Simulation summary

## h-BN (P63/mmc), +0.75% biaxial strain in the (0001) plane
HSE06@PBE results
theoretical energy band gap: 4.75 eV
expt.: unstrained BN (h-BN, P63/mmc): band gap = 6.1 eV

## Pb2BiTaO6 (Amm2)
PBE0@PBE results
theoretical energy band gap: 3.43 eV

## tetragonal CdGeO2 (P4/nmm)
HSE03 results
theoretical energy band gap: 1.92 eV

## monoclinic ordered Mg0.25Cd0.5Zn0.25O (Cm), uniaxial strain ε = -1.5% along [100]
r2SCAN results
theoretical energy band gap: 0.87 eV

## SrSc2TiO6 (R32)
PBEsol results
theoretical energy band gap: 2.25 eV

## cubic ordered Mg0.75Zn0.25O (Pm-3m), under uniaxial strain of +1% in the [110] direction, other dimensions fixed
GW (G0W0@PBE) results
theoretical energy band gap: 4.13 eV

## Ru3Ga4 (C2/m), +1% biaxial strain in the (100) plane
PBEsol results
theoretical energy band gap: 0.00 eV

## monoclinic Mn2NbO6Y (Cc)
TPSS results
theoretical energy band gap: 1.08 eV

## monoclinic ordered InSbS1.5Te1.5 (Cm), cell parameters taken from Bi2Sb2S3Te3
LAK results
theoretical energy band gap: 0.23 eV

## rhombohedral HfO4Si (R-3m)
HSE06 results
theoretical energy band gap: 3.17 eV
expt.: HfO4Si (amorphous): band gap = 6.0 eV

## 6H-CSi (P6_3mc)
GW (G0W0@PBE) results
theoretical energy band gap: 2.86 eV
expt.: band gap = 3.02 eV (6H)

## monoclinic ordered Sn0.125Si0.875 (Pm)
GFN1-xTB (tight binding) results
theoretical energy band gap: 0.28 eV

## trigonal ordered In0.5Al0.5N (P3m1)
r2SCANh results
theoretical energy band gap: 1.28 eV
expt.: In0.5Al0.5N (alloy, wurtzite, P63mc): optical gap = 2.56 eV (film, sputtered on sapphire, degenerate n-type 10^20-10^21 cm-3, Burstein-Moss shifted)

## monoclinic ordered Ga0.5Al0.5P0.75As0.25 (Pm)
GW (G0W0@PBE) results
theoretical energy band gap: 1.87 eV

## ZrTiS4 (P-4m2), at 16 GPa
GFN1-xTB (tight binding) results
remark: doubtful: the cell isn't fully relaxed
theoretical energy band gap: 0.00 eV

## ordered InTe0.5Se0.5, sheet, in-plane strain: +2%, biaxial
HSE06 results
theoretical energy band gap: 1.96 eV